Simulation summary

When tetragonal Ni4Cu (110) (space group I4/m) (11.7 Å slab) is calculated with DFT-HSE06 (remark: doubtful: it includes the strain energy of another functional's geometry), the surface energy σ is 1.43 J m⁻².
When Zr2Ti3Ni2 (space group C2/m) is calculated with PET-OMat-S (machine-learned potential) (remark: without LO-TO splitting), the highest Γ-point phonon frequency is 275 cm-1.
When monoclinic Cs2SnHg2Te4 (100) (space group C2/m) (8.1 Å slab) is calculated with DFT-r2SCAN, the electron affinity (EA) is 3.21 eV.
When a tellurium atom occupying an aluminum lattice site (site 3 of 3) in orthorhombic aluminium tetraoxycarbide (space group Cmc21) (1 out of 24) is calculated with DFT-r2SCAN, the theoretical occupied-unoccupied gap is 1.141 eV.